vdW-DF-C09 gives the (100) surface of Zr2PdZn2 [P4/mbm] (10.0 Å film) an average DOS within approximately ±0.2 eV of the Fermi level of 0.788 states/eV per atom.
GGA-PBEsol gives ZnCaBa [P4/nmm] an average DOS within approximately ±0.2 eV of the Fermi level of 0.912 states/eV per atom.
HSE06 gives a (110) film of CuPt₂Co (≈8 Å thick, Co → Rh substitution at the outermost Co sites) an average DOS within approximately ±0.2 eV of the Fermi level of 0.403 states/eV per atom, a spin polarisation of the electronic states near the Fermi level of -12.63 % and a highest spin magnetic moment among all atomic sites of 2.439 μB.
GGA-PBEsol gives SnAgLu [P6₃mc] an average DOS within approximately ±0.2 eV of the Fermi level of 0.169 states/eV per atom.
r2SCAN+SOC gives In₂Rh [Fm3̄m] an average DOS within approximately ±0.2 eV of the Fermi level of 0.495 states/eV per atom and an avg. Fermi velocity vF of 8.754 10⁵ m/s.
HSE06 predicts that PtCu6 [R-3m] has an average DOS within approximately ±0.2 eV of the Fermi level of 0.227 states/eV per atom.
vdW-DF predicts that the (110) surface of La2CoPtGe4 [Amm2] (4.6 Å film) has an average DOS within approximately ±0.2 eV of the Fermi level of 0.766 states/eV per atom.
r²SCAN predicts that W₂Ta₃C₅ [Immm] has an average DOS within approximately ±0.2 eV of the Fermi level of 0.356 states/eV per atom.
r2SCAN+D3(BJ)-ATM predicts that the ZnAg₄Sc₅(101) surface [P4/mmm] (13.2 Å thick) has an average DOS within approximately ±0.2 eV of the Fermi level of 0.828 states/eV per atom.
r²SCAN gives the AlRuZr(100) surface [Cmcm] (4.1 Å thick) an average DOS within approximately ±0.2 eV of the Fermi level of 0.853 states/eV per atom.
GGA-PBEsol gives the Sn₂Al₃RhY₃(101̄0) surface [P6̄2m] (18.6 Å thick) an average DOS within approximately ±0.2 eV of the Fermi level of 0.407 states/eV per atom.
GGA-PBEsol predicts that the AlNi₂Tm₂(010) surface [Immm] (5.3 Å thick) has an average DOS within approximately ±0.2 eV of the Fermi level of 4.378 states/eV per atom, a spin polarisation of the electronic states near the Fermi level of -78.84 % and a highest spin magnetic moment among all atomic sites of 1.315 μB.
r²SCAN predicts that the MoSi2-type AlAu₂(101) surface [I4/mmm] (12.4 Å thick) has an average DOS within approximately ±0.2 eV of the Fermi level of 0.238 states/eV per atom.
r2SCAN+SOC predicts that the ScYSb(100) surface [P4/nmm] (8.6 Å thick) has an average DOS within approximately ±0.2 eV of the Fermi level of 1.136 states/eV per atom.
r2SCAN+rVV10 gives the Ga₄NiRh₂La(101̄0) surface [R3̄m] (6.0 Å thick) an average DOS within approximately ±0.2 eV of the Fermi level of 0.691 states/eV per atom.
HSE06 predicts that the (110) surface of V2Sn [I4/mmm] (4.6 Å film) has an average DOS within approximately ±0.2 eV of the Fermi level of 0.731 states/eV per atom.
HSE06 gives a (100) film of Ti2WB2 (about 9 Å thick (on the ordered crystal's own axes)) an average DOS within approximately ±0.2 eV of the Fermi level of 0.361 states/eV per atom.
HSE06 predicts that the Au₅Ni(100) surface [C2/m] (17.5 Å thick) has an average DOS within approximately ±0.2 eV of the Fermi level of 0.351 states/eV per atom.
HSE06 predicts that Al₃PtHf₃Ge₂ [P6̄2m] has an average DOS within approximately ±0.2 eV of the Fermi level of 0.479 states/eV per atom.
GGA-PBEsol gives the Ni₂RhIr(100) surface [I4̄m2] (3.6 Å thick) an average DOS within approximately ±0.2 eV of the Fermi level of 2.039 states/eV per atom.
GGA-PBEsol predicts that the La₆NSe₃S₂(010) surface [C2/m] (12.3 Å thick) has an average DOS within approximately ±0.2 eV of the Fermi level of 0.509 states/eV per atom.
GGA-PBEsol predicts that the (001) surface of Ti2Sn [Pnma] (4.3 Å film) has an average DOS within approximately ±0.2 eV of the Fermi level of 1.383 states/eV per atom.
r2SCAN+rVV10 gives the Al₄CuCo₃(110) surface [P4/mmm] (8.0 Å thick) an average DOS within approximately ±0.2 eV of the Fermi level of 0.557 states/eV per atom.
GAM gives the Cu₂BaSi(100) surface [Pmmn] (8.3 Å thick) (remark: doubtful) an average DOS within approximately ±0.2 eV of the Fermi level of 0.492 states/eV per atom.